Calculated properties

AlN(10-10), with one NH2 on each top Al and one H on each top N, surface N atom (bonded to 2 H and Al, and to Zr of the adsorbate; 0.1 Å above the adsorbate-free surface's top heavy atom; one of 2 alike) beside intact adsorbed ZrCl4, coverage 1.08 per nm² / r2SCAN ΔSCF on r2SCAN+rVV10 geometries (remark: its lab check passed, but had no case like this) / N 1s BE (vs. E_vac of the adsorbate-free surface, one-point calibration to experiment) 402.62 eV / binding energy offset of the nitrogen 1s photoemission peak from the substrate's own peak 1.75 eV / initial-state component of the N 1s binding energy shift with respect to the substrate line 0.87 eV / N 1s final-state shift vs. the substrate line 0.88 eV
non-crystalline In–Ga–Zn oxide with [In]:[Ga]:[Zn] = 2:3:1, In atom (neighbours O at 2.09, 2.11, 2.13, 2.21 and 2.32 Å; nearest metal In at 2.99 Å; 1.93 Å from the defect) at an O vacancy with one H 3.3 Å away (charge 0; as H on metal; the missing O was bonded to 2 In, 1 Ga and 1 Zn; the metals nearest to the vacant site are In at 1.9 Å, In at 2.0 Å, In at 2.6 Å, In at 2.8 Å and Ga at 3.4 Å) / HSE06 on r2SCAN geometries (remark: not checked against measurements; a learned potential made the glass; this method's Ga and In couplings were 30 to 70% too small in two measured radicals; the isotropic part lacks core polarization; this form is never the stable one in HSE06) / ¹¹⁵In isotropic hyperfine coupling constant 830 MHz / principal value of A(¹¹⁵In) with the smallest magnitude 782 MHz / ¹¹⁵In hyperfine coupling tensor principal component (intermediate in magnitude) 784 MHz / largest-magnitude eigenvalue of the In-115 hyperfine matrix 924 MHz
GeO2 in the amorphous state, one NH3 molecule, at rest in the lowest-energy site of one cell, centered 2.58 Å from the nearest atom of the pristine glass, shortest contact N–Ge 2.02 Å / r2SCAN+rVV10 (remark: a learned potential made the glass) / 7th highest guest harmonic frequency in the frozen-host approximation 830 1/cm / 8th highest guest harmonic frequency in the frozen-host approximation 770 1/cm / 9th highest guest harmonic frequency in the frozen-host approximation 440 1/cm / 10th highest guest harmonic frequency in the frozen-host approximation 250 1/cm / 11th highest guest harmonic frequency in the frozen-host approximation 200 1/cm / 12th highest guest harmonic frequency in the frozen-host approximation 170 1/cm
reaction TiCpCl3* + SiH3* → TiCpCl2* + SiH3Cl* on Si-terminated C49-TiSi2(021) (axes a < c < b) / optB88-vdW//rev-vdW-DF2 (remark: the same calculation in rev-vdW-DF2 missed its lab check; an adsorbed state has a lower form, perhaps behind a barrier; a lower minimum lies just before the saddle; only an estimate, as no saddle converged) / reaction barrier referenced to the separately adsorbed reactants 1.16 eV
gas-phase conversion of TaF5 to Ta(CH3S)F4 via protonolysis by CH3SH with release of HF / collision-limit rate theory on PW6B95-D3(BJ)//ωB97X-D3(BJ) (remark: the same calculation in ωB97M-V missed its lab check on rates; no saddle was found, and the real rate may be far lower) / upper bound on log10(k_∞/cm³ molecule⁻¹ s⁻¹) at 100 °C -18.1 / upper bound on log10(k_∞/cm³ molecule⁻¹ s⁻¹) at 200 °C -16.4 / upper bound on log10(k_∞/cm³ molecule⁻¹ s⁻¹) at 300 °C -15.2 / upper bound on log10(k_∞/cm³ molecule⁻¹ s⁻¹) at 400 °C -14.4
HfSSe/GaSe van der Waals bilayer in AbbA BaC stacking, upper HfSSe layer with Se facing GaSe, S facing vacuum and Hf in between, stacking written from the bottom layer up, anion sites capitalized, lattice mismatch fully accommodated by strain / optB86b-vdW (remark: not checked against measurements) / electrostatic potential step Δφ across the slab (vacuum above minus below) 26.3 mV / rigid-layer shear mode frequency 11.2 1/cm / wavenumber of the rigid-layer breathing mode 26.6 1/cm
F/O/W(110) (3.5 F nm⁻² adsorbed after ½ ML O in threefold hollows with 2×1 order), 1.13 nm² surface cell / r2SCAN+rVV10 / q_F from Bader charge analysis, averaged over added F with 3 W in the first coordination shell -0.72 e / average F-W distance for added F with 3 bonded W neighbors 2.259 Å
non-crystalline In–Ga–Zn oxide with [In]:[Ga]:[Zn] = 3:1:2, O atom (neighbours Ga at 1.87 Å (which has 4 O), In at 2.10 Å (5 O), In at 2.21 Å (6 O); 2.52 Å from the defect) at an O vacancy with one H 2.8 Å away (charge -1; as H on metal; the missing O was bonded to 2 In, 1 Ga and 1 Zn; the metals nearest to the vacant site are In at 1.5 Å, In at 2.1 Å, Zn at 2.2 Å, Ga at 2.2 Å and Ga at 3.4 Å) / HSE06 ΔSCF on r2SCAN geometries (remark: not checked against measurements; a learned potential made the glass; metals trap two of the electrons, and in HSE06 such forms are almost never as stable as charge +1; without the cell's charged background, about 0.2 eV higher per unit of positive charge) / ΔE_B(O 1s) with respect to the pristine-film O average 0.52 eV
amorphous Ga-Zn mixed oxide with a molar Ga-to-Zn ratio of 5:1, O atom (bonded to 2 Ga and 1 Zn at 1.83 to 1.94 Å), no defects, quench #7 / HSE06 on r2SCAN geometries (remark: such values missed their lab check; a learned potential made the glass) / ¹⁷O quadrupolar coupling constant C_Q 6.68 MHz
rhodium (Fm-3m), cleavage along a (111) plane doped with Te at Rh sites, Te areal density 4.0 nm⁻², i.e. 1 per 4 in-plane primitive cells, uncharged cell, interlayer spacing 2.19 Å at the cut / r2SCAN+rVV10 on r2SCAN geometries (remark: not checked against measurements) / change in the work of rigid separation from the pure host value, per tellurium atom -1.89 eV / critical stress σ_c for rigid cleavage, estimated at the r²SCAN peak-stress opening 28.0 GPa / peak traction change Δσ_max/σ_max,0 relative to the pure crystal (estimated at the r²SCAN peak opening) -24.5 %
α-cristobalite SiO2(101) with 4.9 single silanols per nm², C atom (in C4H11N2Sb; bonded to 2 H and N) of the adsorbed product of the step O-Sb(NMe2)2* + H → O-Sb(NMe2)(NMeCH2)* + H2 (earlier: Sb(NMe2)3 binds at O-H and loses NMe2 as HNMe2), coverage 0.61 per nm² / HSE06 ΔSCF on r2SCAN+rVV10 geometries (remark: not checked against measurements; the product may have lower forms; less sure, as electrons probably drifted into a level that the hole pulls down; about the mean of a spin-split line) / core-level C 1s binding-energy shift (relative to C bonded to 3 H and N in gaseous Sb(NMe2)3) -0.77 eV
gaseous Ta(iPr)Cl4, name: tetrachloro(isopropyl)tantalum / binary-encounter-Bethe (BEB) theory on G0W0 levels//ωB97X-D3(BJ) (remark: not checked against measurements) / electron-impact ionisation rate coefficient for Maxwellian electrons at kT = 2 eV 5e-16 m³/s / electron-impact ionisation rate coefficient for Maxwellian electrons at kT = 3 eV 4.8e-15 m³/s / electron-impact ionisation rate coefficient for Maxwellian electrons at kT = 5 eV 3.5e-14 m³/s / electron-impact ionisation rate coefficient for Maxwellian electrons at kT = 10 eV 1.9e-13 m³/s